Calculated properties

| crystal | space group | case | theory | remark | result | measured |
|---|---|---|---|---|---|---|
| Cu3Au-type Ni3In | - | Fe_In center, sublattice concentration 1/8 | HSE06 hybrid DFT | - | density of states N(E) averaged over approximately E_F ± 0.4 eV 0.296 states/eV per atom; spin polarisation of the electronic states near the Fermi level -10.88 %; total spin moment per cell 15.8 Bohr magnetons; max. atomic spin moment m_s 3.523 Bohr magnetons | - |
| wurtzite gallium monophosphide | - | Ti_Ga center, sublattice concentration 1/18 | HSE06+SOC | - | total spin moment per cell 1 Bohr magnetons; max. atomic spin moment m_s 0.806 Bohr magnetons; maximum absolute m_orb over all atomic sites 0.031 Bohr magnetons | - |
| Sn5O6 | P21/c | F substituting for O (site 2 of 3), 1 in 24 | rVV10 | doubtful: the moment doesn't fit the electron count, so bands are partly filled on this k-mesh | total spin moment per cell 0.556 Bohr magnetons; max. atomic spin moment m_s 0.033 Bohr magnetons | - |
| LaYbH2O4 | Pm | - | HSE06 hybrid DFT | - | volume per atom 11.7 Å³/atom | - |
| Sr2MgIn3Al4 | P-4m2 | Sn_Al center (site 1 of 3), sublattice concentration 1/16 | r2SCAN meta-GGA | - | ΔE_sub 0.18 eV | - |
| Ba2AuP | R3m | - | HISS+SOC | - | electron effective mass 0.42 m0 | - |
| Sc4CdZnO8 | F-43m | neutral O vacancy (next to 3 Sc and 1 Zn), 28-atom cell | WC | - | calculated maximum bandgap in the neighbourhood of the Fermi energy 1.820 eV; calculated electronic gap between occupied and empty levels 1.820 eV | - |
| Ba2HfO4(0 0 1) surface | I4/mmm | thickness t = 6.7 Å | revTPSS | - | calculated minimum direct energy gap 2.937 eV | - |
| KLiZnTe2 | C2/m | (100) surface, 18.0 Å film | SCAN+rVV10 | - | ionisation energy 4.33 eV | - |
| copper aluminum selenide (CuAlSe2) | P4_2/m | (1 0 1) face, thickness t = 8.3 Å | HSE12 | - | calculated minimum direct energy gap 3.460 eV | bulk CuAlSe2 (chalcopyrite, I-42d): band gap 2.7 eV (298 K) |
| La2Pt4Al3Sn | P-4m2 | neutral La-on-Al antisite (4-fold site), 30-atom cell | r2SCAN meta-GGA | - | mean radial shift ⟨Δr⟩ of the defect's first neighbours (negative if inward) 0.236 Å; largest atomic shift in the host crystal 0.247 Å | - |
| A15-type V3Ge | - | Mo_V center, 8.33% Mo doping | HSE06 hybrid DFT | - | density of states N(E) averaged over approximately E_F ± 0.4 eV 0.788 states/eV per atom | - |
| Cs2PbZn2S4 | C2/m | - | HSE06 hybrid DFT | - | calculated maximum bandgap in the neighbourhood of the Fermi energy 2.339 eV; calculated electronic gap between occupied and empty levels 2.339 eV | - |
| Zr4Ti3N7 | P-1 | v_Zr (q = 0) center (site 1 of 2), pure-element reservoirs, 28-atom supercell | PET-MAD-S 1.6 (machine-learned potential) | - | defect formation energy 2.87 eV | - |
| La2MnIr3 | R-3m | Ag_Ir center, sublattice concentration 1/12 | r²SCAN+rVV10 | doubtful: it includes the strain energy of another functional's geometry | ΔE_sub 1.24 eV | - |
| PbZnSeTe | P3m1 | - | r²SCAN+D3(BJ) | - | calculated band-gap energy 0.54 eV | - |
| Co3Pt3Ni2(1 0 0) surface | Immm | thickness t = 9.1 Å | HSE06 hybrid DFT | - | work function Φ 4.54 eV | - |
| MnCu3Al4 | P4/mmm | v_Cu (q = 0) center (8-fold site), pure-element reservoirs, 32-atom supercell | DFT (PBEsol) | - | defect formation energy 0.26 eV | - |
| FeCo4PdPt5Cu | Pm | - | r²SCAN+rVV10 | - | calculated band-gap energy 0.00 eV | - |
| Nb2WSi2(1 0 0) surface | P4/mbm | thickness t = 9.8 Å | DFT-LDA | doubtful: it includes the strain energy of another functional's geometry | surface energy per unit area 2.76 J/m^2 | - |
| NbRh | P4/mmm | Sb substituting for Rh, 1 in 16 | optB88-vdW | - | density of states N(E) averaged over approximately E_F ± 0.4 eV 0.788 states/eV per atom | - |
| La2Rh3GaSi4 | P-4m2 | neutral Rh vacancy (4-fold site), 30-atom cell | r2SCAN meta-GGA | - | density of states N(E) averaged over approximately E_F ± 0.4 eV 0.444 states/eV per atom | - |
| SrMg2Rh | R3m | v_Rh (q = 0) center, simulation box of 32 atoms | r2SCAN meta-GGA | - | mean radial shift ⟨Δr⟩ of the defect's first neighbours (negative if inward) 0.141 Å; largest atomic shift in the host crystal 0.658 Å | - |
| TaSn4Se10 | P-3m1 | Sb substituting for Sn (site 2 of 2), 1 in 12 | rev-vdW-DF2 | - | density of states N(E) averaged over approximately E_F ± 0.4 eV 0.233 states/eV per atom | - |